Simulation summary

Within HSE06 on r2SCAN geometries, the nearest metal to an H on metal at an O vacancy holding two H (charge 0) in InGaZnO4 quenched into the amorphous state at 3 K ps⁻¹ (remark: such values missed their lab check; a learned potential made the glass) is found to have a size of the quadrupole coupling C_Q of ⁶⁷Zn (mean over 4 sites where that is Zn) of 24.8 MHz, a size of the quadrupole coupling C_Q of ⁶⁷Zn (lowest of 4 sites where that is Zn) of 14.6 MHz, a size of the quadrupole coupling C_Q of ⁶⁷Zn (highest of 4 sites where that is Zn) of 42.3 MHz and a scatter (1σ) of the size of the quadrupole coupling C_Q of ⁶⁷Zn (over 4 sites where that is Zn) of 12.2 MHz.